At the DFT-r2SCAN level, Y2PtGe3 (space group Fmmm) shows a volume of 20.7 Å³/atom.

According to DFT-r2SCAN, MgNa2O2 (space group P21/c) has a volume of 13.1 Å³/atom.